Calculated properties

RPBE//rev-vdW-DF2 predicts that the reaction cyclo[CH2CHCHCHCH2CHCHCH]* → cyclo[CH2CHCHCHCHCHCHCH]* + H* on Si-terminated PtSi(011) (axes b < a < c) (remark: not checked against measurements) has an energy change of the surface reaction, each species adsorbed on its own of 0.16 eV. optB88-vdW//rev-vdW-DF2 predicts that the reaction Ru(C2H5)Cl3* → RuCl3* + C2H5* on Al-terminated RuAl(100) (remark: this method puts whole depositions too far uphill; a bond is so stretched that an adsorbate may be little more than its pieces) has an energy change of the surface reaction, each species adsorbed on its own of 0.30 eV. optB88-vdW//rev-vdW-DF2 predicts that the reaction Co(iPr-dad)2* → Co(CH3CH(CH3)NCHCNCH(CH3)CH3)(iPr-dad)* + H* on Si-terminated CoSi2(111) (iPr-dad: 1,4-diisopropyl-1,4-diazabutadiene) (remark: this method puts whole depositions too far uphill; close to its periodic image, so may depend on the cell's size) has an energy change of the surface reaction, each species adsorbed on its own of -2.33 eV. optB88-vdW//rev-vdW-DF2 predicts that H loss from adsorbed CH3CH2OH to give CH3CH2O* and H* on Ru(0001) after preadsorption of 1.9 C5H5 per nm² (surface cell area 1.59 nm²) (remark: not checked against measurements) has an energy change of the surface reaction, each species adsorbed on its own of -0.65 eV. r²SCAN+rVV10//rev-vdW-DF2 predicts that the bond scission of adsorbed MoOCl2 that gives MoOCl* and Cl* on molybdenum (110) (remark: this method puts whole depositions too far uphill) has an energy change of the surface reaction, each species adsorbed on its own of -0.73 eV. r²SCAN+rVV10 gives the reaction Hf-N + H2O → Hf-OH + H-N of one molecule with one Hf-N bond in amorphous Hf2Si2O5N2 (lowest found in a search over such bonds) (remark: this method missed its lab check on reaction energies; a learned potential made the glass; the search is unsure in glasses with a metal; the attacked bond doesn't fully break) an E(product) − E(empty glass) − E(free molecule) of -1.78 eV. rev-vdW-DF2 predicts that the reaction Mo(N(CH3)2)(NH3)* → Mo(NH3)* + N(CH3)2* on Mo/N-terminated β-Mo2N(001) (remark: this method puts whole depositions too far uphill) has an energy change of the surface reaction, each species adsorbed on its own of 0.47 eV. optB88-vdW//rev-vdW-DF2 gives the reaction HCl* → Cl* + H* on Al-terminated θ-CuAl2(001) precovered with 5.5 Cl per nm² (surface cell area 1.46 nm²) (remark: not checked against measurements; an adsorbed state may be short-lived) an energy change of the surface reaction, each species adsorbed on its own of -0.88 eV.